Calculated properties

In3AlAs4 in P-43m, Ir on Al's site, an ordered alloy; r²SCAN+rVV10 (remark: this charge state isn't settled); distance from the Ir atom to its nearest neighbour, As (charge 0): 2.40 Å; displacement of the Ir atom from the lattice site (charge 0): 0.01 Å; distance from the Ir atom to its nearest neighbour, As (charge -1): 2.42 Å; displacement of the Ir atom from the lattice site (charge -1): 0.01 Å